Simulation summary

A phosphorus-for-sulfur substitution (P_S) (next to 1 Cu and 3 Zn) in CuZnS2 (P3m1) (biaxial ε∥ = +2% on (0001), 25% P) was studied in GGA-PBEsol, where its DOS within ~0.4 eV of EF equals 0.664 states/eV per atom.